First-principles data

GeGaAsS (P3m1) by HSE06+D3(BJ) (remark: doubtful) → mean electron effective mass 0.17 m_e
LiBa2CuAs2 (P-6m2) by GGA-PBEsol → mean electron effective mass 0.64 m_e
LiInSe2 (P-4m2) by PBEsol+SOC → mean electron effective mass 0.15 m_e
Cd4SSeTe2 (R3m) by mBEEF → mean electron effective mass 0.11 m_e
In2SnS5 (P1) by HISS → mean electron effective mass 0.31 m_e
SrNiSO6 (P312) by HSE → mean electron effective mass 2.86 m_e
KRb2Cu3P2 (R-3m) by r2SCAN+rVV10 → mean electron effective mass 0.46 m_e
BaPdH2 (R-3m) by BEEF-vdW → mean electron effective mass 0.33 m_e
BaSrS2O8 (P-3m1) by r2SCAN+D3(BJ)-ATM → mean electron effective mass 0.68 m_e
KTl3Br4 (Pm-3m) by DFT-LDA → mean electron effective mass 0.26 m_e
AlAsSiSe (P3m1) by rev-vdW-DF2 → mean electron effective mass 0.46 m_e
RbSnP (P3m1) by GGA-PBEsol → mean electron effective mass 0.13 m_e
BAl2PAs2 (I-4m2) by DFT-LDA → mean electron effective mass 0.36 m_e
Ba2SrCaTa2O9 (P-3m1) by r2SCAN+D3(BJ) → mean electron effective mass 0.66 m_e
CsRbGeBr4 (I4mm) by r2SCAN+D3(BJ)-ATM → mean electron effective mass 0.19 m_e
Sc5AuS8 (F-43m) by GGA-PBEsol → mean electron effective mass 0.34 m_e